Calculated properties

* adsorbed Ti(HCl)(NH2)Cl on N/Ti-terminated TiN(100): rev-vdW-DF2 net Bader charge on the adsorbate -0.07 e, work function change on adsorption (one adsorbate per 1.07 nm²) 0.13 eV, highest harmonic wavenumber of the adsorbate 3433 cm-1
* CHCCHCCH adsorbed on Al-terminated RuAl(100): rev-vdW-DF2 net Bader charge on the adsorbate -3.79 e, work function change on adsorption (one adsorbate per 1.07 nm²) 0.29 eV, highest harmonic wavenumber of the adsorbate 2984 cm-1
* O* on Ru(0001) with 3.9 pre-adsorbed CO* per nm², in-plane cell area 1.02 nm²: rev-vdW-DF2 net Bader charge on the adsorbate -0.86 e, work function change on adsorption 0.03 eV, highest harmonic wavenumber of the adsorbate 472 cm-1
* tricarbonyl(1,3-cyclohexadiene)ruthenium adsorbed on bare Mo(110), coverage 0.89 × 10¹⁴ cm⁻², molecular state: r²SCAN+rVV10 net Bader charge on the adsorbate -2.99 e, work function change on adsorption -0.70 eV